Calculated properties

At the harmonic transition-state theory on RPBE//rev-vdW-DF2 level, the reaction Ti(CH3)* + H* → Ti* + CH4* on Si/Ti-terminated C54-TiSi2(131) (axes a < b < c) (remark: the saddle is only one stage's, and another may be higher; DFT didn't follow the whole path) shows a log10 of the forward rate constant in s⁻¹ (200 °C, per site at unit coverages) of 4.8, a log10 of the forward rate constant in s⁻¹ (300 °C, per site at unit coverages) of 6.4, a log10 of the forward rate constant in s⁻¹ (400 °C, per site at unit coverages) of 7.4 and a log10 of the backward rate constant in s⁻¹ (300 °C, per site at unit coverages) of 6.6.
At the r²SCAN level, an In atom (bonded to 6 O; 3.40 Å from the defect) at an O vacancy holding one H (charge -1; as H on metal; the missing O was bonded to 2 In and 2 Ga; nearest metals Ga at 1.6 Å, Ga at 1.7 Å, In at 2.5 Å, In at 2.9 Å and In at 3.5 Å) in amorphous In-Ga-Zn oxide (In:Ga:Zn = 3:2:1) (remark: not checked against measurements; a learned potential made the glass; metals trap two of the electrons, and in HSE06 such forms are almost never as stable as charge +1; includes a lasting rearrangement of the glass; without the cell's charged background, about 0.2 eV higher per unit of positive charge; with the core hole its sign may differ) shows an initial-state In 1s binding-energy shift (relative to its element's mean in the defect-free film) of -0.35 eV and an initial-state In 1s binding-energy shift (relative to the same atom without the defect) of 0.02 eV.
According to r²SCAN+rVV10, a single Ir adatom at an A step (with a square microfacet) of Os(0001) has an energy at the step's foot relative to the terrace of -1.556 eV.
According to r²SCAN+rVV10, the reaction Ge-Ge + H2 → Ge-H + H-Ge of one molecule with one Ge-Ge bond in glassy GeSe (at one 2.7 Å bond picked for a low transition state, with the attacked Ge bonded to 3 Se and 1 Ge, and the leaving Ge to 2 Se and 2 Ge at angles of 101°, 113° and 127° to the bond, with the molecule beside it, before it reacts) (remark: a learned potential made the glass; other bonds change too) has a distance from the attacked Ge to the leaving Ge of 2.73 Å, a distance from the attacked Ge to the molecule's attacking H of 2.83 Å, a distance from the molecule's attacking H to the transferred H of 0.76 Å and a distance from the leaving Ge to the transferred H of 2.84 Å.
At the r²SCAN with semicore states level, an O atom (bonded to 1 In and 3 Zn at 1.91 to 2.13 Å) in amorphous oxide of In and Zn in the atomic ratio 1:3 (defect-free, quenched sample 6) (remark: such values missed their lab check; a learned potential made the glass) shows a quadrupole coupling C_Q of ¹⁷O of 1.73 MHz.
At the ωB97M-V//ωB97X-D3(BJ) level, the gas-phase ligand exchange MoCp(CO)2(NO) + Al(CH3)3 → Mo(CH3)(CO)2(NO) + Al(CH3)2Cp (remark: not checked against measurements) shows a reaction enthalpy at 298 K of 235.9 kJ/mol, a Gibbs energy of reaction at 100 °C and 1 bar of 224.6 kJ/mol, a Gibbs energy of reaction at 200 °C and 1 bar of 221.4 kJ/mol, a Gibbs energy of reaction at 300 °C and 1 bar of 218.0 kJ/mol and a Gibbs energy of reaction at 400 °C and 1 bar of 214.6 kJ/mol.
At the ωB97M-V/SMD//B3LYP-D4 level, B–O bond scission by H3PO4(aq) in the B(OH)2-OSi(OH)3 cluster model of borosilicate glass (1 further explicit water, etchant at 1 mol/L, associative path) (remark: this method missed its lab check) shows a Gibbs energy barrier at 25 °C (largest rise from the reactants or any minimum reached first) of 49.8 kJ/mol, a log10 of the Eyring rate per bond in s⁻¹ (25 °C, 1 mol/L of etchant) of 4.1 and a log10 of the second-order Eyring rate constant per bond in L mol⁻¹ s⁻¹ (25 °C, dilute limit) of 4.1.
According to HISS, a hafnium–oxygen divacancy (VHf–VO) in monoclinic hafnium dioxide (space group #14) (on the O site with 3 Hf neighbours at a mean 2.08 Å, net spin 1 μB at charge +1 and 0 μB at charge 0) (remark: the host also self-traps holes; such values missed their lab check) has a vertical emission energy if radiative (hole capture at charge 0) of 0.19 eV and a vertical photoionization energy (hole release from charge +1) of 3.69 eV.